{"compound": "orthorhombic perovskite O3ScY", "system": "neutral V_Sc defect, scandium-rich environment", "method": "DFT-r2SCAN", "remark": "ends as Y on Sc's site beside a vacancy of Y", "change of net moment [μB]": 1}